An F atom (bonded to Si, and to Hf of the surface; F-Si 1.80 Å, F-surface Hf 2.19 Å) of intact adsorbed SiF4 on clean (-111) face of HfO<sub>2</sub> in the monoclinic phase (θ = 0.76 nm⁻²) was studied in r²SCAN on r²SCAN+rVV10 geometries (remark: at best metastable, as a reacted form is lower), where its ground-state Bader charge of F equals -0.82 e, its q<sub>Bader</sub>(F) with the core hole (hole charge included) equals -0.04 e and its change in adsorbate Bader electron population from the ground state to the core-hole state (overestimates electron transfer) equals 0.18.
the CH<sub>2</sub>C(O)CHC(CH)O + O → CH<sub>2</sub>C(O)CHC(C)O + OH reaction with all species adsorbed on Rh(100) was studied in RPBE//rev-vdW-DF2 (remark: not checked against measurements), where its reaction energy E<sub>rxn</sub>, non-interacting separate adsorbates equals -0.38 eV.
Within PBEsol (partly with r²SCAN force constants) + T-matrix and Boltzmann transport, a Cr atom occupying a Sn lattice site in rutile SnO<sub>2</sub> (charge state 0, 2 unpaired spins, defect concentration 1e20 cm⁻³, isotropic average) (remark: the same calculation in r2SCAN missed its lab check; leaves out scattering by the defect's spin or reorientation; sensitive to a small gap between the defect's levels) is found to have a phonon thermal conductivity at 300 K with the defect's mass mismatch but unchanged force constants of 34.7 W/mK and a lattice thermal conductivity at 300 K with defect scattering from force-constant changes only of 33.5 W/mK.
Within PBEsol, the band of the antisymmetric Si-N stretch of NH2 bonded to two Si (one mode per cell) at the reacting site after the step N-H* + MoCl5 → N-MoCl4* + HCl on β-Si3N4(0001) with 6.0 NH2 and 6.0 NH per nm² (1.5 nm² cell) (remark: other bonds also changed, which the equation doesn't show; the product may have lower forms) is found to have a mean length of the bonds involved in the stretch of 1.829 Å.